## Ba4Zr3TiO12 (P4/mmm)
HSE06 results
calculated E<sub>gap</sub>: 3.4 eV

## Ta3Al2N (P4132), interstitial B
r2SCAN results
total magnetic moment of the cell with one extra B atom relative to the pristine cell: 0.00 μB

## titanium tantalum carbide (Ti<sub>2</sub>TaC<sub>2</sub>) (C2/c)
r2SCAN results
mass density: 8.02 g/cc
energy above the convex hull of competing phases: 71 meV per atom
cohesive energy: 7.32 eV/atom
density of states at the Fermi level: 0.40 per eV per atom

## Ta<sub>2</sub>Ni<sub>7</sub> intermetallic (C2/m)
r2SCAN results
shear elastic modulus: 97 GPa
modulus of elasticity: 257 GPa

## Ti2Pt3 (Cmcm)
r2SCAN results
magnetic moment per atom: 0.0 Bohr magnetons per atom

## ZnCu<sub>2</sub>GeTe<sub>3</sub>S (P1)
HSE06 results
calculated E<sub>gap</sub>: 0.7 eV

## Sr2Rh2Ga (C2/c), (110) surface
r²SCAN+rVV10 results
surface energy per unit area: 1.1 J/m^2

## CaPt2Ge2 (P4/nmm), (100) surface
r2SCAN results
DFT-r2SCAN CO adsorption energy: -1.033 eV

## FeTe (I-4m2)
r²SCAN+rVV10 results
mass density: 5.53 g/cc
cohesive energy: 3.62 eV/atom
experimental value: FeTe (P4/nmm): cohesive energy 650 kJ/mol (heats of formation); FeTe (tetragonal, P4/nmm): density 6.8 g/cm³ (298 K)

## Tl8Ti8W7TeO40F8 (C2)
r²SCANh results
calculated E<sub>gap</sub>: 4.1 eV

## neodymium aluminum chromium oxide (Nd<sub>8</sub>AlCr<sub>7</sub>O<sub>24</sub>) (P-1)
r²SCAN+U results
remark: 4f moments left out
magnetic moment per atom: 0.1 Bohr magnetons per atom

## protactinium carbide (PaC) (Fm-3m)
r2SCAN results
volume per atom: 16 Å^3/atom

## Sr8P5F (P1)
DD-RSH-CAM with spin-orbit coupling results
calculated DD-RSH-CAM E<sub>g</sub>(min. direct) − E<sub>g</sub>(fundamental): 0.00 eV

## Y<sub>6</sub>CuAg<sub>2</sub> intermetallic (P-62m)
r²SCAN+rVV10 results
maximum magnetic moment on an individual atom: 0.20 μB
magnetic polarization J: 0.14 T
absolute DOS spin polarization at E<sub>F</sub>: 1 %
energy of the lowest non-ferromagnetic order relative to the ferromagnetic state: 9.6 meV per magnetic atom

## double perovskite TiNiLa<sub>2</sub>O<sub>6</sub>
r²SCAN+U+rVV10 results
shear elastic modulus: 83 GPa
modulus of elasticity: 216 GPa

## Y<sub>2</sub>ReAl<sub>3</sub> intermetallic (P6<sub>3</sub>/mmc)
r²SCAN+rVV10 results
magnetic moment per atom: 0.0 Bohr magnetons per atom